Calculated properties

DFT-HSE06 run on theta-aluminium oxide [C2/m], S at an interstitial site, in the lowest-lying minimum on its diffusion path (remark: not checked against measurements) finished: P_min (q = 0), lowest principal value of the elastic dipole tensor Pij (P > 0 for expansion) = 12.3 eV, middle principal value of the elastic dipole tensor Pij at q = 0 (positive = expands the crystal) = 16.2 eV, largest eigenvalue of the defect force-dipole tensor at charge 0 (positive when the defect expands the lattice) = 34.9 eV
DFT-r2SCAN run on rhombohedral LaAlO3 [R-3c], Ca on La's site next to interstitial H, in its lowest form at each charge (remark: rough, as the host's stress is far from linear; not checked against measurements) finished: P_min (q = 0), lowest principal value of the elastic dipole tensor Pij (P > 0 for expansion) = -2.6 eV, middle principal value of the elastic dipole tensor Pij at q = 0 (positive = expands the crystal) = 2.7 eV, largest eigenvalue of the defect force-dipole tensor at charge 0 (positive when the defect expands the lattice) = 3.1 eV
DFT-HSE06 run on hexagonal gallium mononitride, Ca dopant on a Ga site adjacent to a N vacancy defect, most stable configuration of each charge state (remark: not checked against measurements) finished: minimum principal component of the elastic dipole tensor, charge state +1, Fermi level at the valence band maximum (positive for expansion) = 10.5 eV, middle eigenvalue of the elastic dipole tensor, charge state +1, EF at the valence band maximum (positive for lattice expansion) = 15.0 eV, largest eigenvalue of the defect force-dipole tensor at charge +1, with the Fermi level at the valence band edge (positive when the defect expands the lattice) = 16.6 eV
DFT-r2SCAN run on zincblende gallium monophosphide [F-43m], N dopant on a P site adjacent to a Ga vacancy defect, most stable configuration of each charge state (remark: not checked against measurements) finished: minimum principal component of the elastic dipole tensor, charge state -2, Fermi level at the valence band maximum (positive for expansion) = -19.7 eV, middle eigenvalue of the elastic dipole tensor, charge state -2, EF at the valence band maximum (positive for lattice expansion) = -13.9 eV, largest eigenvalue of the defect force-dipole tensor at charge -2, with the Fermi level at the valence band edge (positive when the defect expands the lattice) = -6.2 eV
DFT-HSE06 run on 4H-carborundum, As dopant on a Si site adjacent to a S dopant on a C site, most stable configuration of each charge state (remark: not checked against measurements) finished: minimum principal component of the elastic dipole tensor, charge state +1, Fermi level at the valence band maximum (positive for expansion) = 20.4 eV, middle eigenvalue of the elastic dipole tensor, charge state +1, EF at the valence band maximum (positive for lattice expansion) = 20.4 eV, largest eigenvalue of the defect force-dipole tensor at charge +1, with the Fermi level at the valence band edge (positive when the defect expands the lattice) = 22.0 eV
DFT-r2SCAN run on rutile germanium oxide [P42/mnm], W at an interstitial site, in the lowest-lying minimum on its diffusion path (remark: a rival form or path lies close; the supercell may bias an open shell's anisotropy; not checked against measurements) finished: minimum principal component of the elastic dipole tensor, charge state +3, Fermi level at the valence band maximum (positive for expansion) = 40.3 eV, middle eigenvalue of the elastic dipole tensor, charge state +3, EF at the valence band maximum (positive for lattice expansion) = 49.0 eV, largest eigenvalue of the defect force-dipole tensor at charge +3, with the Fermi level at the valence band edge (positive when the defect expands the lattice) = 56.9 eV
DFT-r2SCAN run on diamond cubic elemental silicon, substitutional Sb adjacent to substitutional Te, most stable configuration of each charge state finished: P_min (q = 0), lowest principal value of the elastic dipole tensor Pij (P > 0 for expansion) = 12.2 eV, middle principal value of the elastic dipole tensor Pij at q = 0 (positive = expands the crystal) = 12.2 eV, largest eigenvalue of the defect force-dipole tensor at charge 0 (positive when the defect expands the lattice) = 16.4 eV
DD-r2SCAN run on α-quartz silicon(IV) oxide [P3221], S dopant on an O site adjacent to a Zr dopant on a Si site, most stable configuration of each charge state (remark: not checked against measurements) finished: P_min (q = 0), lowest principal value of the elastic dipole tensor Pij (P > 0 for expansion) = 2.3 eV, middle principal value of the elastic dipole tensor Pij at q = 0 (positive = expands the crystal) = 8.8 eV, largest eigenvalue of the defect force-dipole tensor at charge 0 (positive when the defect expands the lattice) = 17.3 eV
DFT-HSE06 run on Si2N2O (disilicon dinitride oxide) [Cmc21], F dopant on an O site adjacent to a F dopant on an O site, most stable configuration of each charge state (remark: the pair may not be bound; not checked against measurements) finished: minimum principal component of the elastic dipole tensor, charge state -2, Fermi level at the valence band maximum (positive for expansion) = -20.9 eV, middle eigenvalue of the elastic dipole tensor, charge state -2, EF at the valence band maximum (positive for lattice expansion) = -4.4 eV, largest eigenvalue of the defect force-dipole tensor at charge -2, with the Fermi level at the valence band edge (positive when the defect expands the lattice) = 0.4 eV
DFT-HSE06 run on zincite (zinc monoxide), Ag dopant on a Zn site adjacent to a Li dopant on a Zn site, most stable configuration of each charge state (remark: the pair may not be bound; not checked against measurements) finished: minimum principal component of the elastic dipole tensor, charge state -2, Fermi level at the valence band maximum (positive for expansion) = 3.5 eV, middle eigenvalue of the elastic dipole tensor, charge state -2, EF at the valence band maximum (positive for lattice expansion) = 3.7 eV, largest eigenvalue of the defect force-dipole tensor at charge -2, with the Fermi level at the valence band edge (positive when the defect expands the lattice) = 4.5 eV
DD-r2SCAN run on zircon (ZrSiO4), P dopant on a Si site adjacent to a Si vacancy defect, most stable configuration of each charge state (remark: not checked against measurements) finished: minimum principal component of the elastic dipole tensor, charge state -3, Fermi level at the valence band maximum (positive for expansion) = 14.2 eV, middle eigenvalue of the elastic dipole tensor, charge state -3, EF at the valence band maximum (positive for lattice expansion) = 14.5 eV, largest eigenvalue of the defect force-dipole tensor at charge -3, with the Fermi level at the valence band edge (positive when the defect expands the lattice) = 20.5 eV
DFT-HSE06 run on zircon-type hafnium(IV) silicate, B dopant on a Si site adjacent to a F dopant on an O site, most stable configuration of each charge state (remark: the pair may not be bound; not checked against measurements) finished: minimum principal component of the elastic dipole tensor, charge state -2, Fermi level at the valence band maximum (positive for expansion) = -2.5 eV, middle eigenvalue of the elastic dipole tensor, charge state -2, EF at the valence band maximum (positive for lattice expansion) = 1.0 eV, largest eigenvalue of the defect force-dipole tensor at charge -2, with the Fermi level at the valence band edge (positive when the defect expands the lattice) = 7.5 eV
DFT-PBEsol run on cubic scandium(III) oxide, K at an interstitial site, in the lowest-lying minimum on its diffusion path (remark: a rival form or path lies close; not checked against measurements) finished: minimum principal component of the elastic dipole tensor, charge state +1, Fermi level at the valence band maximum (positive for expansion) = 18.0 eV, middle eigenvalue of the elastic dipole tensor, charge state +1, EF at the valence band maximum (positive for lattice expansion) = 18.0 eV, largest eigenvalue of the defect force-dipole tensor at charge +1, with the Fermi level at the valence band edge (positive when the defect expands the lattice) = 18.3 eV
DFT-HSE06 run on β-gallia, Be dopant on a Ga site adjacent to a Li dopant on a Ga site, most stable configuration of each charge state (remark: the supercell may bias an open shell's anisotropy; not checked against measurements) finished: P_min (q = 0), lowest principal value of the elastic dipole tensor Pij (P > 0 for expansion) = -16.0 eV, middle principal value of the elastic dipole tensor Pij at q = 0 (positive = expands the crystal) = -1.6 eV, largest eigenvalue of the defect force-dipole tensor at charge 0 (positive when the defect expands the lattice) = 8.4 eV
DFT-HSE06 run on ordered Hf0.5Zr0.5O2 [Pc], Ga dopant on a Hf site adjacent to an Y dopant on a Zr site, ordered phase of the alloy, minimum-energy defect configuration at each q (remark: the pair may not be bound; not checked against measurements) finished: minimum principal component of the elastic dipole tensor, charge state -2, Fermi level at the valence band maximum (positive for expansion) = 4.6 eV, middle eigenvalue of the elastic dipole tensor, charge state -2, EF at the valence band maximum (positive for lattice expansion) = 7.4 eV, largest eigenvalue of the defect force-dipole tensor at charge -2, with the Fermi level at the valence band edge (positive when the defect expands the lattice) = 16.1 eV
DFT-HSE06 run on baddeleyite-type hafnium dioxide, La dopant on a Hf site adjacent to a Nb dopant on a Hf site, most stable configuration of each charge state (remark: not checked against measurements) finished: P_min (q = 0), lowest principal value of the elastic dipole tensor Pij (P > 0 for expansion) = 9.8 eV, middle principal value of the elastic dipole tensor Pij at q = 0 (positive = expands the crystal) = 14.2 eV, largest eigenvalue of the defect force-dipole tensor at charge 0 (positive when the defect expands the lattice) = 19.6 eV
HSEsol run on zinc-blende GaSb [F-43m], Ga on Sb's site, in its lowest form at each charge (remark: not checked against measurements) finished: minimum principal component of the elastic dipole tensor, charge state -1, Fermi level at the valence band maximum (positive for expansion) = -7.3 eV, middle eigenvalue of the elastic dipole tensor, charge state -1, EF at the valence band maximum (positive for lattice expansion) = -1.0 eV, largest eigenvalue of the defect force-dipole tensor at charge -1, with the Fermi level at the valence band edge (positive when the defect expands the lattice) = -1.0 eV
DFT-r2SCAN run on diamond (carbon), substitutional Be adjacent to substitutional Ge, most stable configuration of each charge state (remark: the pair may not be bound) finished: minimum principal component of the elastic dipole tensor, charge state -2, Fermi level at the valence band maximum (positive for expansion) = 38.4 eV, middle eigenvalue of the elastic dipole tensor, charge state -2, EF at the valence band maximum (positive for lattice expansion) = 42.0 eV, largest eigenvalue of the defect force-dipole tensor at charge -2, with the Fermi level at the valence band edge (positive when the defect expands the lattice) = 42.0 eV
DFT-HSE06 run on zincblende boron monoarsenide, Be dopant on a B site adjacent to H at an interstitial site, most stable configuration of each charge state (remark: the pair may not be bound; not checked against measurements) finished: minimum principal component of the elastic dipole tensor, charge state -2, Fermi level at the valence band maximum (positive for expansion) = 7.8 eV, middle eigenvalue of the elastic dipole tensor, charge state -2, EF at the valence band maximum (positive for lattice expansion) = 8.9 eV, largest eigenvalue of the defect force-dipole tensor at charge -2, with the Fermi level at the valence band edge (positive when the defect expands the lattice) = 15.7 eV
DD-r2SCAN run on A-lanthanum(III) oxide, Y dopant on a La site adjacent to a Zr dopant on a La site, most stable configuration of each charge state (remark: not checked against measurements) finished: minimum principal component of the elastic dipole tensor, charge state -1, Fermi level at the valence band maximum (positive for expansion) = -12.3 eV, middle eigenvalue of the elastic dipole tensor, charge state -1, EF at the valence band maximum (positive for lattice expansion) = -4.6 eV, largest eigenvalue of the defect force-dipole tensor at charge -1, with the Fermi level at the valence band edge (positive when the defect expands the lattice) = -3.1 eV
DD-r2SCAN run on diamond-cubic germanium, substitutional Fe, most stable configuration of each charge state finished: minimum principal component of the elastic dipole tensor, charge state -2, Fermi level at the valence band maximum (positive for expansion) = 0.7 eV, middle eigenvalue of the elastic dipole tensor, charge state -2, EF at the valence band maximum (positive for lattice expansion) = 0.7 eV, largest eigenvalue of the defect force-dipole tensor at charge -2, with the Fermi level at the valence band edge (positive when the defect expands the lattice) = 2.4 eV
DFT-HSE06 run on rutile tin(IV) oxide [P42/mnm], N dopant on an O site adjacent to a Ta dopant on a Sn site, most stable configuration of each charge state (remark: not checked against measurements) finished: P_min (q = 0), lowest principal value of the elastic dipole tensor Pij (P > 0 for expansion) = -1.8 eV, middle principal value of the elastic dipole tensor Pij at q = 0 (positive = expands the crystal) = -0.9 eV, largest eigenvalue of the defect force-dipole tensor at charge 0 (positive when the defect expands the lattice) = 1.9 eV
DFT-r2SCAN run on zincblende indium monophosphide, Mg dopant on an In site adjacent to a P vacancy defect, most stable configuration of each charge state finished: minimum principal component of the elastic dipole tensor, charge state +2, Fermi level at the valence band maximum (positive for expansion) = 7.8 eV, middle eigenvalue of the elastic dipole tensor, charge state +2, EF at the valence band maximum (positive for lattice expansion) = 9.9 eV, largest eigenvalue of the defect force-dipole tensor at charge +2, with the Fermi level at the valence band edge (positive when the defect expands the lattice) = 9.9 eV
DD-r2SCAN run on cubic Y2O3 [Ia-3], Hf on Y's site next to interstitial O, in its lowest form at each charge (remark: not checked against measurements) finished: minimum principal component of the elastic dipole tensor, charge state +1, Fermi level at the valence band maximum (positive for expansion) = -6.9 eV, middle eigenvalue of the elastic dipole tensor, charge state +1, EF at the valence band maximum (positive for lattice expansion) = 0.7 eV, largest eigenvalue of the defect force-dipole tensor at charge +1, with the Fermi level at the valence band edge (positive when the defect expands the lattice) = 5.1 eV
DFT-HSE06 run on m-zirconium oxide, Y dopant on a Zr site adjacent to an O vacancy defect, most stable configuration of each charge state (remark: not checked against measurements) finished: minimum principal component of the elastic dipole tensor, charge state -1, Fermi level at the valence band maximum (positive for expansion) = 2.8 eV, middle eigenvalue of the elastic dipole tensor, charge state -1, EF at the valence band maximum (positive for lattice expansion) = 5.0 eV, largest eigenvalue of the defect force-dipole tensor at charge -1, with the Fermi level at the valence band edge (positive when the defect expands the lattice) = 9.0 eV
DFT-HSE06 run on periclase (magnesium monoxide), B dopant on a Mg site adjacent to a Ga dopant on a Mg site, most stable configuration of each charge state (remark: not checked against measurements) finished: P_min (q = 0), lowest principal value of the elastic dipole tensor Pij (P > 0 for expansion) = 3.5 eV, middle principal value of the elastic dipole tensor Pij at q = 0 (positive = expands the crystal) = 18.1 eV, largest eigenvalue of the defect force-dipole tensor at charge 0 (positive when the defect expands the lattice) = 22.4 eV